First-principles data

formula; symmetry; system; lab value; theory; remark; result
Sr3CeHg4; Im-3m; -; -; PBEsol; -; "ρ 8.646 g/cm^3; average distance from each atom to its closest neighbor 3.350 Å; cell parameter a 7.736 Å; Ce–neighbour distance averaged over the 8 closest atoms 3.350 Å; Sr–neighbour distance averaged over the 8 closest atoms 3.350 Å"
scandium(III) fluoride; P-3m1; -; -; PBEsol; -; computed E_gap 5.71 eV
magnesium vanadium oxide MgVO3; Cmcm; uniaxial [001] strain of -1%; -; HISS; -; computed E_gap 5.49 eV
SrPdZnAl2 intermetallic; I4mm; -; -; PET-OMat-S (machine-learned potential); -; "C44 35.46 GPa; Poisson's ratio (Hill) 0.315; isotropic aggregate VP 4.276 km/s; transverse elastic wave velocity in the polycrystal 2.224 km/s; Debye temperature from elastic constants 269.5 K"
Ba3S2Te; P-3m1; -; -; MVS; -; electron effective mass 0.42 m_0
indium gallium aluminum phosphide InGa3Al2P6; Pmm2; -; -; r2SCAN+D4+SOC; -; computed E_gap 1.68 eV
indium gallium oxide In3GaO6; Cmc2_1; at a pressure of 12 GPa; -; r²SCAN; -; "lowest optical phonon frequency at Γ (imaginary shown as negative) 79.31 cm^-1; orientationally averaged electronic relative permittivity εr,∞ 4.297; long-wavelength index of refraction (isotropic average) 2.073"
lanthanum copper gold germanide LaCuAuGe2; F222; -; -; PET-OMat-S (machine-learned potential); -; V/N 19.9 Å³/atom
Ti2SSeTe2; Pm; on the lattice of Hf2SSeTe2; -; BEEF-vdW; doubtful: the gap is so narrow that the bands may be crossed or inverted; computed E_gap 0.03 eV
tantalum gallium carbide Ta3GaC2; P6_3/mmc; -; -; PET-OMAD-S (machine-learned potential); -; "C44 149.8 GPa; Poisson's ratio (Hill) 0.276; isotropic aggregate VP 5.162 km/s; transverse elastic wave velocity in the polycrystal 2.871 km/s; Debye temperature from elastic constants 405.0 K"
WNi2Au; P4/mmm; on the lattice of WNi2Cu; -; LDA; -; "DOS near EF (about ±0.2 eV) 0.506 states/eV per atom; Fermi-surface average of vF 4.902 10⁵ m/s"
Ag2CdGeS4; I-4; +1.5% biaxial strain in the (001) plane; -; r²SCAN; -; V/N 23.2 Å³/atom
scandium monosilicate; Cmc2_1; -; -; HSE06; -; lowest optical phonon frequency at Γ (imaginary shown as negative) 130.4 cm^-1
M'-LuTaO4; P2/c; -1.2% biaxial strain in the (100) plane; -; r²SCAN; -; "longest Ta bond length in the first coordination shell 2.204 Å; lattice strain perpendicular to the (100) planes 0.723 %"
Zn2Ba2SiGe; P-6m2; -; -; HSEsol; -; DOS near EF (about ±0.2 eV) 0.176 states/eV per atom
thallium gallium chloride TlGaCl6; R-3; -; -; r²SCAN; -; electron effective mass 0.47 m_0
GaAlIn4P2As4; Cm; (001) biaxial strain, ε = -1.5%; -; PBEsol; -; V/N 24.9 Å³/atom
Ti3AuRh2 intermetallic; P4/mmm; -; -; HSE06; -; computed E_gap 0.00 eV
SrCuP; P-6m2; -; -; HSE06; doubtful: it includes the strain energy of another functional's geometry; formation energy -0.89 eV/atom
Ga2AlSb3; Cm; -; -; PBEsol; -; formation energy -0.12 eV/atom
epsilon-dititanium nitride; P4_2/mnm; -; -; PET-OMAD-S (machine-learned potential); -; lowest optical phonon frequency at Γ (imaginary shown as negative) -349.3 cm^-1
NbZn2 intermetallic; Immm; using the NbPd2 cell parameters; -; HSE06; without LO-TO splitting; highest-frequency Γ mode without LO–TO splitting 223 cm^-1
rubidium bisulfide; Cmcm; at 3 GPa, starting from the Cmcm structure; -; HSE06; -; computed Eg^dir 4.455 eV
Zr6PtAl2 intermetallic; P-62m; -; -; r²SCAN; without LO-TO splitting; highest-frequency Γ mode without LO–TO splitting 308 cm^-1
lithium yttrium rhodium antimonide LiYRhSb; F-43m; -; -; optB88-vdW; -; incompressibility 97 GPa
GaGe2Sb; I-42d; -; -; HSE06; doubtful; computed E_gap 0.30 eV
manganese germanide Mn3Ge; P6_3/mmc; -; ordered moment 2 μB (hexagonal, for Mn, neutron diffraction); AM05; -; "DOS near EF (about ±0.2 eV) 1.333 states/eV per atom; spin polarization near the Fermi level 52.95 %; maximum spin magnetic moment on a single atom 1.430 μ_B"
TiIrAl5 intermetallic; P4/mmm; -; -; HSE06; -; V/N 16.1 Å³/atom
bcc molybdenum; -; uniaxial [001] strain of +3%; -; LAK; -; "basal-plane resistivity scaling figure of merit (ρ0λ) 7.062 10⁻¹⁶ Ω m²; c-axis resistivity scaling figure of merit (ρ0λ) 7.090 10⁻¹⁶ Ω m²; strain energy 17.04 meV per atom; uniaxial stress (tension positive) 10.40 GPa"
PdNi2Sn4 intermetallic; R-3m; -; -; r²SCAN; -; "cell parameter a 4.153 Å; cell length c 26.81 Å; ρ 8.691 g/cm^3; average distance from each atom to its closest neighbor 2.619 Å; shortest Pd nearest-neighbour distance 2.649 Å; longest Pd bond length in the first coordination shell 2.769 Å"
rock-salt YN; Fm-3m; +1.5% uniaxial strain along [001]; -; PBEsol; without LO-TO splitting; highest-frequency Γ mode without LO–TO splitting 210 cm^-1
beryllium cadmium selenide BeCd2Se3; Cc; -; -; HSE06; -; computed Eg^dir 2.265 eV